First-principles data

With r2SCAN+SOC, we obtain for CsLi2F3 (Immm) (cell parameters taken from RbLi2F3) a calculated smallest direct gap of 8.200 eV.
With PET-OMAD-S (machine-learned potential), we obtain for WTiGeSi3 (P4/mmm) (remark: without LO-TO splitting) a highest zone-center phonon of 381 cm-1.